a-GaZnO (Ga:Zn = 1:5), O atom (bonded to 1 Ga and 3 Zn; 2.55 Å from the defect) at an O vacancy with one H 2.6 Å away (charge -1; as H on metal; the missing O was bonded to 1 Ga and 2 Zn; the metals nearest to the vacant site are Zn at 1.4 Å, Zn at 1.5 Å, Zn at 1.8 Å, Ga at 2.5 Å and Zn at 2.9 Å); r2SCAN meta-GGA (remark: not checked against measurements; a learned potential made the glass; it may ionize in a larger cell; metals trap two of the electrons, and in HSE06 such forms are almost never as stable as charge +1; without the cell's charged background, about 0.2 eV higher per unit of positive charge; with the core hole its sign may differ); initial-state chemical shift of the O 1s binding energy from its mean in the defect-free film: 0.01 eV; O 1s binding energy shift without final-state effects, relative to the same atom in the absence of the defect: 0.18 eV
non-crystalline In–Ga–Zn oxide with [In]:[Ga]:[Zn] = 1:4:1, O atom (bonded to 1 In and 2 Ga; 3.26 Å from the defect) at interstitial H (charge -1; as a hydroxyl; nearest metals Ga at 2.5 Å, Ga at 2.6 Å, In at 2.8 Å, Ga at 2.8 Å and Ga at 3.6 Å); r2SCAN meta-GGA (remark: not checked against measurements; a learned potential made the glass; metals trap two of the electrons, and in HSE06 such forms are almost never as stable as charge +1; without the cell's charged background, about 0.2 eV higher per unit of positive charge; with the core hole its sign may differ); initial-state chemical shift of the O 1s binding energy from its mean in the defect-free film: -0.25 eV; O 1s binding energy shift without final-state effects, relative to the same atom in the absence of the defect: -0.01 eV
amorphous In-Ga-Zn oxide (In:Ga:Zn = 2:1:3), O atom (bonded to 1 In and 3 Zn; 2.91 Å from the defect) at an O vacancy (charge +2; the missing O was bonded to 3 In and 1 Zn; nearest metals In at 2.2 Å, Zn at 2.4 Å, In at 2.4 Å, In at 2.5 Å and Zn at 2.8 Å); r2SCAN meta-GGA (remark: not checked against measurements; a learned potential made the glass; without the cell's charged background, about 0.2 eV higher per unit of positive charge; with the core hole its sign may differ); initial-state chemical shift of the O 1s binding energy from its mean in the defect-free film: -0.18 eV; O 1s binding energy shift without final-state effects, relative to the same atom in the absence of the defect: 0.34 eV
non-crystalline In–Ga–Zn oxide with [In]:[Ga]:[Zn] = 4:1:1, O atom (neighbours Ga at 1.96 Å (which has 5 O), In at 2.19 Å (6 O), In at 2.19 Å (5 O), In at 2.32 Å (7 O); 3.99 Å from the defect) at an O vacancy with one H 2.6 Å away (charge -1; as H on metal; the missing O was bonded to 3 In and 1 Zn; the metals nearest to the vacant site are Ga at 1.7 Å, In at 1.7 Å, In at 2.5 Å, In at 2.9 Å and Zn at 3.2 Å); r2SCAN meta-GGA (remark: not checked against measurements; a learned potential made the glass; metals trap two of the electrons, and in HSE06 such forms are almost never as stable as charge +1; without the cell's charged background, about 0.2 eV higher per unit of positive charge; with the core hole its sign may differ); initial-state chemical shift of the O 1s binding energy from its mean in the defect-free film: -0.42 eV; O 1s binding energy shift without final-state effects, relative to the same atom in the absence of the defect: -0.53 eV
amorphous In-Ga-Zn oxide (In:Ga:Zn = 1:2:1), O atom (bonded to 3 In and 1 Ga; to 2 In and 1 Ga without the defect; 2.67 Å from the defect) at an O vacancy with one H 3.9 Å away (charge -1; as H on metal; the missing O was bonded to 1 In and 2 Ga; the metals nearest to the vacant site are In at 1.4 Å, Ga at 1.7 Å, Zn at 2.2 Å, Ga at 2.8 Å and Zn at 3.6 Å); r2SCAN meta-GGA (remark: not checked against measurements; a learned potential made the glass; metals trap two of the electrons, and in HSE06 such forms are almost never as stable as charge +1; without the cell's charged background, about 0.2 eV higher per unit of positive charge; with the core hole its sign may differ); initial-state chemical shift of the O 1s binding energy from its mean in the defect-free film: 0.20 eV; O 1s binding energy shift without final-state effects, relative to the same atom in the absence of the defect: 0.45 eV
a-InGaO (In:Ga = 1:1), O atom (bonded to 2 In and 1 Ga; 2.82 Å from the defect) at an O vacancy holding one H (charge -1; as H on metal; the missing O was bonded to 3 In and 1 Ga; nearest metals Ga at 1.7 Å, In at 2.0 Å, In at 2.4 Å, In at 2.7 Å and In at 2.9 Å); r2SCAN meta-GGA (remark: not checked against measurements; a learned potential made the glass; the structure isn't a minimum in HSE06; it may ionize in a larger cell; metals trap two of the electrons, and in HSE06 such forms are almost never as stable as charge +1; without the cell's charged background, about 0.2 eV higher per unit of positive charge; with the core hole its sign may differ); initial-state chemical shift of the O 1s binding energy from its mean in the defect-free film: 0.27 eV; O 1s binding energy shift without final-state effects, relative to the same atom in the absence of the defect: -0.28 eV
amorphous In-Ga-Zn oxide (In:Ga:Zn = 2:1:2), O atom (bonded to 1 In, 2 Ga and 1 Zn; 2.68 Å from the defect) at interstitial H (charge -1; as H on metal; nearest metals Zn at 1.7 Å, Zn at 1.8 Å, In at 3.0 Å, Ga at 3.0 Å and In at 3.2 Å); r2SCAN meta-GGA (remark: not checked against measurements; a learned potential made the glass; usually not the lowest form at this charge; without the cell's charged background, about 0.2 eV higher per unit of positive charge; with the core hole its sign may differ); initial-state chemical shift of the O 1s binding energy from its mean in the defect-free film: 0.73 eV; O 1s binding energy shift without final-state effects, relative to the same atom in the absence of the defect: 0.18 eV
non-crystalline In–Ga–Zn oxide with [In]:[Ga]:[Zn] = 1:3:6, O vacancy (charge +2); r2SCAN meta-GGA (remark: not checked against measurements; a learned potential made the glass; without the cell's charged background, about 0.2 eV higher per unit of positive charge; with the core hole its sign may differ; some sites aren't minima in HSE06; most sites include a lasting rearrangement of the glass); mean of 37 per-site averages of the initial-state O 1s XPS binding energy shift for oxygen within 4 Å of the defect, with respect to the same atoms in its absence: 0.15 eV; O 1s core-level shift ΔE<sub>B</sub> in the initial-state approximation, averaged over all O within 4 Å of the defect and referenced to those atoms without the defect (lowest value among 37 sites): -0.17 eV; initial-state O 1s core-level shift (CLS) in binding energy, averaged over O within a 4 Å radius of the defect versus the same atoms in the pristine host, highest among 37 defect sites: 0.39 eV
a-InZnO (In:Zn = 1:2), O atom (of a hydroxyl; neighbours Zn at 1.95 Å (which has 4 O), Zn at 1.97 Å (4 O), Zn at 2.03 Å (4 O); H at 1.028 Å; 1.03 Å from the defect) at interstitial H (charge +1; as a hydroxyl; nearest metals Zn at 2.3 Å, Zn at 2.4 Å, Zn at 2.6 Å, Zn at 2.6 Å and Zn at 2.6 Å); r2SCAN meta-GGA (remark: not checked against measurements; a learned potential made the glass; without the cell's charged background, about 0.2 eV higher per unit of positive charge; with the core hole its sign may differ); initial-state chemical shift of the O 1s binding energy from its mean in the defect-free film: 1.05 eV; O 1s binding energy shift without final-state effects, relative to the same atom in the absence of the defect: 1.48 eV
amorphous InGaZnO4 (cooled at 270 K/ps), O atom (bonded to 2 In, 1 Ga and 1 Zn; 2.78 Å from the defect) at an O vacancy with one H 3.5 Å away (charge -1; as H on metal; the missing O was bonded to 1 In and 3 Zn; the metals nearest to the vacant site are In at 1.6 Å, In at 1.8 Å, Zn at 2.0 Å, Zn at 3.6 Å and In at 3.9 Å); r2SCAN meta-GGA (remark: not checked against measurements; a learned potential made the glass; metals trap two of the electrons, and in HSE06 such forms are almost never as stable as charge +1; includes a lasting rearrangement of the glass; without the cell's charged background, about 0.2 eV higher per unit of positive charge; with the core hole its sign may differ); initial-state chemical shift of the O 1s binding energy from its mean in the defect-free film: 0.27 eV; O 1s binding energy shift without final-state effects, relative to the same atom in the absence of the defect: 0.27 eV
a-GaZnO (Ga:Zn = 2:1), O atom (bonded to 3 Ga; 3.36 Å from the defect) at an O vacancy (charge +2; the missing O was bonded to 2 Ga and 1 Zn; nearest metals Ga at 1.8 Å, Zn at 2.3 Å, Ga at 2.4 Å, Ga at 3.1 Å and Ga at 3.1 Å); r2SCAN meta-GGA (remark: not checked against measurements; a learned potential made the glass; without the cell's charged background, about 0.2 eV higher per unit of positive charge; with the core hole its sign may differ); initial-state chemical shift of the O 1s binding energy from its mean in the defect-free film: 0.67 eV; O 1s binding energy shift without final-state effects, relative to the same atom in the absence of the defect: -0.02 eV
a-GaZnO (Ga:Zn = 5:1), O atom (bonded to 2 Ga and 1 Zn; 3.32 Å from the defect) at an O vacancy (charge +2; the missing O was bonded to 3 Ga and 1 Zn; nearest metals Ga at 1.9 Å, Ga at 2.3 Å, Zn at 2.5 Å, Ga at 2.8 Å and Ga at 3.0 Å); r2SCAN meta-GGA (remark: not checked against measurements; a learned potential made the glass; includes a lasting rearrangement of the glass; without the cell's charged background, about 0.2 eV higher per unit of positive charge; with the core hole its sign may differ); initial-state chemical shift of the O 1s binding energy from its mean in the defect-free film: 0.20 eV; O 1s binding energy shift without final-state effects, relative to the same atom in the absence of the defect: 0.06 eV
non-crystalline In–Ga–Zn oxide with [In]:[Ga]:[Zn] = 2:3:1, O atom (bonded to 1 In, 2 Ga and 1 Zn; 2.84 Å from the defect) at an O vacancy (charge 0; the missing O was bonded to 1 In and 2 Ga; nearest metals Ga at 1.6 Å, In at 1.7 Å, Ga at 2.8 Å, Ga at 3.2 Å and Ga at 3.6 Å); r2SCAN meta-GGA (remark: not checked against measurements; a learned potential made the glass; includes a lasting rearrangement of the glass; with the core hole its sign may differ); initial-state chemical shift of the O 1s binding energy from its mean in the defect-free film: 0.55 eV; O 1s binding energy shift without final-state effects, relative to the same atom in the absence of the defect: 0.06 eV
a-InGaO (In:Ga = 1:5), O atom (bonded to 3 Ga; 2.92 Å from the defect) at an O vacancy holding one H (charge +1; as H on metal; the missing O was bonded to 3 Ga; nearest metals Ga at 1.7 Å, Ga at 2.1 Å, Ga at 2.2 Å, Ga at 3.4 Å and Ga at 3.6 Å); r2SCAN meta-GGA (remark: not checked against measurements; a learned potential made the glass; the structure isn't a minimum in HSE06; without the cell's charged background, about 0.2 eV higher per unit of positive charge; with the core hole its sign may differ); initial-state chemical shift of the O 1s binding energy from its mean in the defect-free film: -0.06 eV; O 1s binding energy shift without final-state effects, relative to the same atom in the absence of the defect: 0.16 eV
a-InZnO (In:Zn = 2:1), O atom (bonded to 1 In and 2 Zn; to 2 In and 2 Zn without the defect; 2.91 Å from the defect) at an O vacancy (charge +2; the missing O was bonded to 3 In; nearest metals In at 2.0 Å, In at 2.3 Å, Zn at 3.3 Å, In at 3.3 Å and In at 3.6 Å); r2SCAN meta-GGA (remark: not checked against measurements; a learned potential made the glass; the structure isn't a minimum in HSE06; includes a lasting rearrangement of the glass; without the cell's charged background, about 0.2 eV higher per unit of positive charge; with the core hole its sign may differ); initial-state chemical shift of the O 1s binding energy from its mean in the defect-free film: -0.12 eV; O 1s binding energy shift without final-state effects, relative to the same atom in the absence of the defect: -0.24 eV
amorphous In-Ga-Zn oxide (In:Ga:Zn = 1:1:2), O atom (bonded to 3 In and 1 Zn; 2.56 Å from the defect) at an O vacancy holding one H (charge -1; as H on metal; the missing O was bonded to 1 In, 1 Ga and 2 Zn; nearest metals In at 1.6 Å, Ga at 1.6 Å, Zn at 2.5 Å, Ga at 2.9 Å and Zn at 2.9 Å); r2SCAN meta-GGA (remark: not checked against measurements; a learned potential made the glass; metals trap two of the electrons, and in HSE06 such forms are almost never as stable as charge +1; without the cell's charged background, about 0.2 eV higher per unit of positive charge; with the core hole its sign may differ); initial-state chemical shift of the O 1s binding energy from its mean in the defect-free film: -0.15 eV; O 1s binding energy shift without final-state effects, relative to the same atom in the absence of the defect: 0.12 eV